Computed values

- monoclinic C4CrO4V7 [#8]: SevenNet-l3i5 (machine-learned potential) excess enthalpy over a mechanical mixture of P63/mmc V2CO and P63/mmc Cr2CO -15.36 meV per atom